First-principles data

24R-CSi, at 3 GPa; LDA; volume change -1.276 %
tin zinc sulfide SnZnS₂ (space group P6̄m2, hexagonal), at 1 GPa; rev-vdW-DF2; volume change -4.704 %
SrPbTi2O6 (space group I-42m), at 16 GPa; PBEsol; volume change -7.083 %
Hf₂SSe₂Te (space group P3m1, trigonal), at 0.5 GPa; PBE+D3(BJ); volume change -1.419 %
Ba2TiRuO6 (space group P4/mmm), at 2 GPa; PBE; volume change -1.187 %
tantalum silicide Ta₃Si₅ (space group P4/mmm, tetragonal), at 10 GPa; r2SCAN; volume change -5.245 %
tantalum aluminum carbide Ta₂Al₃C₄ (space group P6₃/mmc, hexagonal), at 2.5 GPa; r2SCAN; volume change -1.076 %
strontium zinc antimonide SrZn₂Sb₂ (space group P3̄m1, trigonal), at 2 GPa; PBEsol; volume change -3.741 %
ClINi (space group R3m, rhombohedral), at 4 GPa; PBE+D3(BJ); volume change -10.74 %
AlO₄Sb (space group P3₁21, trigonal), at 6 GPa; PBE; volume change -18.72 %
lanthanum scandium ruthenium oxide La₂ScRuO₆ (space group P4/mmm, tetragonal), at 6 GPa; PBEsol; volume change -2.924 %
Ge₃S₂SnTe₂ (space group P4/mmm, tetragonal), at 2 GPa; r2SCAN; volume change -3.179 %